Crystal & Space group & Case & Theory & Remark & Result \\
\hline
Y$_8$NSe$_3$S$_3$ & R$\bar{3}$m, rhombohedral & - & DFT (r2SCAN) & - & spectral width of the indefinite-permittivity range 0.00 eV; interband ε$_2$ averaged over 800–2500 nm 34 \\
C12H21NO4 & P1 & - & r2SCAN+rVV10 & - & hull distance 133 meV atom⁻¹; E$_{coh}$ 4.48 eV/atom; mass per unit volume 1.28 g/cm^3 \\
La$_3$ScAl$_8$ & P3m1, trigonal & - & DFT (r2SCAN) & - & real part of the dielectric function at 633 nm -1.9; imaginary part of the dielectric constant at a wavelength of 633 nm 31 \\
NaSnSbTe$_3$ & P3m1, trigonal & 119Sn Mössbauer resonance & r2SCAN+rVV10 & - & Sn Mössbauer shift δ (w.r.t. CaSnO$_3$ or SnO$_2$) 3.49 mm/s; quadrupole splitting ΔE$_Q$ of Sn 0.12 mm/s; EFG tensor eigenvalue V$_{zz}$ for Sn -1.49 ×10²¹ V/m²; tin electric field gradient (EFG) asymmetry parameter 0.00 \\
La$_8$CoNi$_2$Ir & P2/m, monoclinic & - & DFT (r2SCAN) & - & volume per atom 30.9 Å³ per atom \\
ScAg$_2$Sb & P4/mmm, tetragonal & - & DFT (r2SCAN) & - & N(E$_F$) including spin-orbit coupling 0.28 per eV per atom \\
KLiFe$_2$I$_8$ & C2/m, monoclinic & - & r2SCAN+U+rVV10 & - & number of 3p electrons per potassium atom in filled states 6.0; potassium 3p band centre (filled states only, valence band top at zero) -13.15 eV; number of 3d electrons per iron atom in filled states 6.1; iron 3d band centre (filled states only, valence band top at zero) -5.60 eV; number of 5p electrons per iodine atom in filled states 5.5; iodine 5p band centre (filled states only, valence band top at zero) -1.50 eV \\
CuSnOS & P4/nmm, tetragonal & - & r2SCAN+rVV10 & - & EFG tensor eigenvalue V$_{zz}$ for Cu -0.32 ×10²¹ V/m²; copper electric field gradient (EFG) asymmetry parameter 0.00; absolute value of the nuclear quadrupole coupling constant of copper 1.71 MHz; frequency of the uppermost Cu NQR line 0.857 MHz; EFG tensor eigenvalue V$_{zz}$ for Sn -25.7 ×10²¹ V/m²; tin electric field gradient (EFG) asymmetry parameter 0.00 \\
LaCuAsP & I4/mmm, tetragonal & - & DFT (r2SCAN) & - & interband ε$_2$ averaged over 800–2500 nm 14 \\
Rb$_4$CePm$_3$S$_8$ & R$\bar{3}$m, rhombohedral & - & hybrid DFT (HSE06) & 4f levels left out & theoretical electronic band gap 2.85 eV \\
Mn2Si2O7 & Cmcm & - & r2SCAN+U & - & B/G ratio 2.48; longitudinal speed of sound 6.56 km s⁻¹; speed of sound (transverse waves) 3.36 km s⁻¹; Debye velocity 3.76 km s⁻¹; T$_{Debye}$ 488 K; lower limit of lattice thermal conductivity 1.4 W m⁻¹ K⁻¹ \\
Pr$_2$MgNi$_2$ & P4/mbm, tetragonal & - & DFT (r2SCAN) & - & absorptive part of the interband relative permittivity at 3 eV 11; absorptive part of the interband relative permittivity at 5 eV 4.8 \\